Crystal & Symmetry & System & Functional & Remark & Substitution energy [eV] \\
\hline
rhombohedral SnSb2Se2Te2 & R3m & Li dopant on a Sn site (Li_Sn), 1 in 4 & rVV10 & - & -0.67 \\
Cs2PbO3 & Cmc21 & Sb substituting for Pb, 1 in 6 & PET-OMat-S (machine-learned potential) & - & -2.27 \\
CrSi2 & I4/mmm & V substituting for Cr, 1 in 9 & AM05 & doubtful: it includes the strain energy of another functional's geometry & -0.05 \\
tetragonal Sr3Sc2Cu2O5S2 & I4/mmm & Se dopant on a S site (Se_S), 1 in 4 & vdW-DF-C09 & doubtful: it includes the strain energy of another functional's geometry & 0.46 \\
trigonal ordered Si0.5Ge0.5 & P3m1 & Sb dopant on a Ge site (Sb_Ge) (next to 4 Si), 1 in 16 & LDA & doubtful: it includes the strain energy of another functional's geometry & 0.95 \\
MoN & P63/mmc & S substituting for N, 1 in 16 & LDA & doubtful: it includes the strain energy of another functional's geometry & 2.35 \\
LuAu2In & Fm-3m & Al substituting for In, 1 in 8 & PET-OMat-S (machine-learned potential) & - & -0.31 \\
monoclinic Sn2Si5Ge7 & Cm & Al dopant on a Si site (Al_Si) (site 3 of 3), 1 in 10 & r²SCAN+SOC & doubtful: it includes the strain energy of another functional's geometry & 0.08 \\
β-BaZn2P2 & - & As dopant on a P site (As_P), 1 in 10 & PET-MAD-S 1.6 (machine-learned potential) & - & 0.07 \\
rock-salt TiC & Fm-3m & Hf substituting for Ti, 1 in 16 & PBEsol & - & 0.28 \\
zinc-blende carborundum & - & Al dopant on a Si site (Al_Si), 1 in 27 & PET-OMat-S (machine-learned potential) & - & 1.36 \\
tetragonal YCoGa5 & P4/mmm & Fe dopant on a Co site (Fe_Co), 1 in 4 & LDA & doubtful: it includes the strain energy of another functional's geometry & 0.30 \\